Crystal; Symmetry; System; Functional; Remark; Result
gaseous PN; -; name: phosphorus mononitride; binary-encounter-Bethe (BEB) theory on G0W0 levels//ωB97X-D3(BJ); not checked against measurements; "electron-impact total ionization cross section (TICS) at 15 eV 0.685 Å²; electron-impact total ionization cross section (TICS) at 20 eV 1.89 Å²; electron-impact total ionization cross section (TICS) at 30 eV 3.51 Å²; electron-impact total ionization cross section (TICS) at 50 eV 4.77 Å²; electron-impact total ionization cross section (TICS) at 70 eV 4.99 Å²; electron-impact total ionization cross section (TICS) at 100 eV 4.81 Å²"
gas-phase reaction MoO2(acac)2 + cyclo[NHSiH2NHSiH2] → MoO2(NHSiH2NHSiH2OC(CH3)(CHC(O)(CH3)))(acac); -; "second reactant: a molecular model of a silazane ring of two Si; surface modeled: silicon nitride; acac: acetylacetonate"; ωB97X-D3(BJ) (ωB97X-V for some structures); "another of the model's groups binds in the highest saddle, which may lie too low; a structure keeps a stray imaginary mode"; "activation entropy ΔS‡ at 298 K and 1 bar for the singlet pathway from isolated reactants -202.4 J/(mol K); ZPVE term in the enthalpy barrier for the singlet channel with respect to infinitely separated reactants 7.0 kJ mol⁻¹"
amorphous In-Ga oxide (In:Ga = 1:1); -; Ga atom (bonded to 4 O at 1.81 to 1.89 Å), defect-free, quenched sample 7; LAK on r2SCAN geometries; "such values missed their lab check; a learned potential made the glass"; ⁷¹Ga quadrupole coupling constant (C_Q) 17.8 MHz
AlN; -; N_i center, total spin moment of 0 μB in the +3 charge state and 1 μB in the +2 charge state; HSE06; such values missed their lab check; "energy released on relaxing charge state +3 from the equilibrium geometry of charge state +2 to its own 1.12 eV; S (q = +3, from the q = +2 geometry) 15; effective phonon energy at charge +3, +3/+2 configuration coordinate 72 meV; energy released on relaxing charge state +2 from the equilibrium geometry of charge state +3 to its own 1.71 eV; S (q = +2, from the q = +3 geometry) 19; effective phonon energy at charge +2, +3/+2 configuration coordinate 87 meV"
single In adatom on hydroxylated monoclinic HfO2(-111), with 2.3 terminal OH and 2.3 bridging OH per nm²; -; no chemical reaction with the support; r2SCAN+rVV10; this method missed its lab check; E_bind vs. free atom (> 0 if bound) 1.61 eV
interstitial H near the interface of amorphous Al2O3 on monolayer WSe2; -; 0.4 Å into the monolayer WSe2 from interface 2, bonded to 1 O at charge +1, bonded to 1 Al at charge -1; TASK; "one site in one model; includes a wider rearrangement of the stack; not converged with the cell's size; its depth differs with its charge; the same calculation in HSE06 missed its lab check"; U_eff (q = 0) -1.91 eV
Ge_Ga + H near the interface of amorphous HfO2 on amorphous InGaZnO4; -; 2.9 angstroms inside the InGaZnO4 (amorphous) from interface 1; r²SCAN; "one site in one model; shallow levels aren't counted"; thermodynamically stable charge state for all Fermi levels in the gap of amorphous InGaZnO4 2 e
surface reaction SiH3Cl* → SiH3* + Cl* on silicon-terminated tetragonal WSi2(112) precovered with 4.8 CH3/nm²; -; supercell area of 1.24 nm²; harmonic transition-state theory on rev-vdW-DF2; "this method missed its lab check on clean surfaces' barriers; the barrier may be too high, as the path starts above the reactants' lowest state; the surface itself rearranges; the layer rearranges into a higher form than its reference, and a lower one may exist; DFT didn't follow the whole path"; "log10 of the rate constant of the forward reaction in s⁻¹ at 200 °C -4.7; log10 of the rate constant of the forward reaction in s⁻¹ at 300 °C -1.9; log10 of the rate constant of the forward reaction in s⁻¹ at 400 °C 0.1; log10 of the reverse rate constant in s⁻¹ at 300 °C, per site at unit coverages 2.5; log10 of the reactive sticking probability at 300 °C, assuming no blocking by the layer -15.6"
IrO2; P42/mnm; vacancy-mediated migration of Hf, Ir-site substitutional–vacancy pair, vacancy also on the Ir site; optB86b-vdW on r2SCAN geometries; "the same calculation in r2SCAN missed its lab check; a structure wasn't relaxed in its final electronic state"; activation energy for diffusion with a frozen-in vacancy concentration 4.50 eV
amorphous Si3N4 with 4.3 F and 4.3 NH per nm²; -; Al atom (bonded to 3 C, and to N of the surface) of intact adsorbed AlMe3, coverage 0.86 per nm²; HSE06 ΔSCF on r2SCAN+rVV10 geometries; "not checked against measurements; one small patch, and a learned potential made the glass; the surface is metastable, as it has a lower form"; binding-energy shift ΔE_B of the Al 2p3/2 level relative to Al with 3 C neighbors in gaseous Me3Al -2.62 eV
bare monoclinic ZrO2(-111); -; ordered monolayer of the thiol C4H10S (R-SH → RS* + H*, R = butyl, H* on a surface anion), 4.51 molecules per nm², 2 per cell; rev-vdW-DF2; protons moved, so the layer isn't quite the equation's product; average number of bonds anchoring the adsorbate to the surface 1.5 per molecule
MgO; -; F_O–Na_Mg, charge 0, atom: F with 5 Mg at 2.09 to 2.22 Å and 1 Na at 2.22 Å, part of the defect; r2SCAN ΔSCF; such values missed their lab check, which had only other elements; "ΔE_B(F 1s) relative to F_O (q = +1) -0.59 eV; initial-state component of the F 1s XPS chemical shift, referenced to fluorine substituting for oxygen in the +1 charge state -0.69 eV; F 1s XPS shift due to final-state effects (referenced to fluorine substituting for oxygen in the +1 charge state) 0.10 eV"
Ga-Zn-O in the amorphous phase (Ga:Zn at. ratio 5:1); -; O atom (bonded to 2 Ga and 1 Zn at 1.79 to 1.97 Å) (the higher in coupling of 2 such), pristine, quenched model 3; r2SCAN with semicore states; "such values missed their lab check; a learned potential made the glass"; C_Q(¹⁷O) 5.63 MHz
polar orthorhombic (Pca21) HfO2 with Lu on 6.25% of the cation sites and compensating vacancies on 1.56% of the O sites; -; (001) film at -2% biaxial strain, one quasi-random Hf30Lu2O63 cell, uniform polarization reversal through the tetragonal structure; LDA; "the same calculation in r2SCAN+rVV10 missed its lab check; real films switch at far lower fields"; "intrinsic coercive field from the maximum slope of the switching path, forward 14.0 MV/cm; backward-switching intrinsic E_c, from the steepest gradient of the energy–polarization path 12.0 MV/cm"
the gas-phase protolysis NbHF4 + H2 → NbH2F3 + HF; -; -; ωB97M-V//ωB97X-D3(BJ); "this method missed its lab check on activation energies; the saddle lies below the separated products"; Δ‡H at 298 K (singlet PES, referenced to separated reactants) 146.3 kJ mol⁻¹
F diffusion into the W(110) surface; -; 6 F adatoms per cell (10.5 per nm²), the least tightly bound one going from its lowest-energy adsorbed state to its lowest-energy absorbed state up to 2.15 Å deep, the rest staying on the surface; rev-vdW-DF2; "not checked against measurements; the saddle leads to a state with another adatom moved"; "ZPE-uncorrected overall barrier 5.20 eV; ZPE(TS) − ZPE(IS) 0 eV; prefactor of the rate constant at 300 °C 2.9e+12 s⁻¹"
non-crystalline In–Ga–Zn oxide with [In]:[Ga]:[Zn] = 1:1:2; -; nearest metal to an H on metal at interstitial H (charge -1); HSE06 ΔSCF on r2SCAN geometries; "not checked against measurements; a learned potential made the glass; some sites include a lasting rearrangement of the glass; most sites probably have a lower form"; "1σ spread of the Ga 2p core-level binding-energy shift over 9 sites where that atom is Ga 0.17 eV; 1σ spread of the Zn 2p core-level binding-energy shift over 22 sites where that atom is Zn 0.30 eV"
TiSi; Pnma; vacancy-mediated migration of Co, substituting for Ti, with an Ti vacancy partner, cell setting b < c < a; optB86b-vdW on r2SCAN geometries; not checked against measurements; impurity–vacancy binding energy (positive if attractive) 0.41 eV
second intermediate of the SiF3–NHSi(NH2)3 cluster (modelling silicon nitride) during hydrolytic cleavage of its Si–N bond in water; -; "3 further explicit waters, in pure water, associative path; at this point: adduct"; B3LYP-D4/C-PCM; -; "Si(central)–N(leaving) bond length 1.730 Å; new Si–O bond length 1.680 Å; angle of the new bond relative to the bond to the leaving group 123 °"
AlRh; Pm-3m; vacancy-mediated migration of Fe, Rh-site substitutional–vacancy pair, vacancy also on the Rh site; RPBE on r2SCAN geometries; "not checked against measurements; an upper bound; activation energies built on it missed their lab check"; "E_m (3D) 3.43 eV; energy of the highest solute–vacancy exchange transition state above the lowest-energy solute–vacancy pair 3.24 eV"
polar orthorhombic (Pca21) ZrO2 with Sn on 6.25% of the cation sites; -; biaxially strained (-2%) (001) film, single Zr30Sn2O64 SQS, coherent polarization reversal by exchange of the polar and nonpolar spacer layers; r²SCAN; not checked against measurements; "energy barrier for polarization reversal 44.8 meV per formula unit; total energy change on polarization reversal with the dopant configuration frozen 0.0 meV per formula unit; P_s along c (ΔP/2) 57.4 μC cm⁻²"
elementary step *N2H4 → 2 *NH2 on Mo(110) in the presence of 2.7 preadsorbed N(CH3)2 species per nm²; -; supercell area of 1.12 nm²; harmonic transition-state theory on rev-vdW-DF2; "this method missed its lab check on clean surfaces' barriers; any barrier to entering the layer is left out"; log10 of the reactive sticking probability at 300 °C, assuming no blocking by the layer 0.0
TS2 of acidic (H3O⁺) aqueous hydrolysis of the Si–N bond, SiF3–NHSiH3 Si3N4 model cluster; -; "2 further explicit waters, etchant at 1 mol/L, associative path; at this point: H transfer"; ωB97M-V/SMD//B3LYP-D4; -; "Wiberg bond index of the Si–N bond to the leaving group 0.66; intrinsic atomic orbital partial charge on the central silicon atom 2.02 e; q_IAO(leaving N) -1.09 e"
monoclinic (P21/c) Hf0.5Zr0.5O2 with La on 3.12% of the cation sites, Gd on 3.12% of the cation sites and compensating vacancies on 1.56% of the O sites; -; stress-free, one quasi-random Hf15Zr15LaGdO63 cell; HSE06 on r2SCAN+rVV10 geometries; not checked against measurements; relative energy (polar Pca2_1 phase = 0) -46.0 meV per formula unit